Calculated properties

Q: What does vdW-DF2 give for a 2D slab of tetragonal YbOBr (#129) (3L) (remark: 4f levels left out)?
A: The valence band maximum below the vacuum level is 7.61 eV.

Q: What does rMS-RPBEl give for trigonal Hf₂CN₄ (10-11) (#164) (5.7 Å thick)?
A: The valence band maximum below the vacuum level is 5.43 eV.

Q: What does HSE06 hybrid DFT give for the (100) surface of RbLiO (Pnma) (9.7 Å film)?
A: The valence band maximum below the vacuum level is 3.02 eV.

Q: What does r2SCAN meta-GGA give for the (001) surface of ScAgTe2 (P-421m) (4.6 Å film)?
A: The valence band maximum below the vacuum level is 5.89 eV.

Q: What does HSE06 hybrid DFT give for tetragonal FrInO₂ (110) (#122) (11.2 Å thick)?
A: The valence band maximum below the vacuum level is 5.23 eV.

Task: estimate the rev-vdW-DF2 result for monoclinic AuAlS₂ (001) (#15) (8.8 Å thick).
Answer: valence band maximum below the vacuum level 5.97 eV

Q: What does r2SCAN meta-GGA give for rhombohedral CsLi₂BiBr₆ (11-20) (#148) (6.9 Å thick)?
A: The valence band maximum below the vacuum level is 6.85 eV.

Q: What does r2SCAN meta-GGA give for the (100) surface of CaFeO2Cl (C2/m) (14.1 Å film) (remark: not the ground state)?
A: The valence band maximum below the vacuum level is 5.49 eV.

Q: What does DFT-LDA give for monoclinic CaGeO₃ (001) (#15) (10.7 Å thick)?
A: The valence band maximum below the vacuum level is 6.00 eV.

Task: estimate the r2SCAN+SOC result for the (110) surface of Ta2Se3 (P21/m) (11.9 Å film).
Answer: valence band maximum below the vacuum level 3.53 eV

Q: What does HSE06 hybrid DFT give for orthorhombic CsBeF₃ (001) (#19) (12.9 Å thick)?
A: The valence band maximum below the vacuum level is 8.69 eV.

Task: estimate the DFT (PBEsol) result for cubic Ba₂MgSO₆ (110) (#225) (8.2 Å thick).
Answer: valence band maximum below the vacuum level 5.01 eV

Q: What does sX-LDA give for a 2D slab of hexagonal MoSeTe (#186) (2L) (remark: doubtful)?
A: The valence band maximum below the vacuum level is 6.01 eV.

Task: estimate the HSE06 hybrid DFT result for monoclinic RbSnCl₂I (110) (#11) (9.2 Å thick).
Answer: valence band maximum below the vacuum level 6.64 eV

Q: What does DFT (PBEsol) give for tetragonal Li₂SrGeS₄ (100) (#121) (9.8 Å thick)?
A: The valence band maximum below the vacuum level is 6.45 eV.

Task: estimate the SCAN result for the (001) surface of NaHF2 (Pnnm) (6.9 Å film).
Answer: valence band maximum below the vacuum level 8.74 eV